Simulation summary

| crystal | symmetry | case | theory | remark | formation enthalpy [eV] |
|---|---|---|---|---|---|
| ordered LaP0.8Sb0.2 | C2/m | neutral V_La center (next to 5 P and 1 Sb), 30-atom simulation cell, with respect to the elemental phases | HSE06 hybrid DFT | doubtful: it includes the strain energy of another functional's geometry | 7.8 |
| In2GaAl3Sb6 | P3m1 | neutral Ga_i center, 36-atom simulation cell, with respect to the elemental phases | r2SCAN meta-GGA | doubtful | 2.0 |
| Co3NiP4 | Pm | neutral V_P center (next to 5 Co and 1 Ni), 32-atom simulation cell, with respect to the elemental phases | r2SCAN meta-GGA | - | 0.9 |
| CrRh7 | Fm-3m | neutral V_Cr center, 32-atom simulation cell, Rh-rich chemical potentials | optPBE-vdW | doubtful: it includes the strain energy of another functional's geometry | 1.1 |
| Ti6Al7 | R-3m | neutral Al_Ti center (16-fold site), 52-atom simulation cell, Ti-rich chemical potentials | DFT (PBEsol) | - | 1.9 |
| Zr2Cu2P3 | P-1 | neutral P_i center, 28-atom simulation cell, with respect to the elemental phases | r2SCAN meta-GGA | - | 2.8 |
| LaYPd5Ga2 | P4/mmm | neutral La_Y center, 36-atom simulation cell, with respect to the elemental phases | DFT (PBEsol) | - | 0.0 |
| Mg14MnGa | P-6m2 | neutral Mn_Mg center (next to 2 Ga and 10 Mg), 48-atom simulation cell, with respect to the elemental phases | MACE-MPA-0 (machine-learned potential) | - | 0.6 |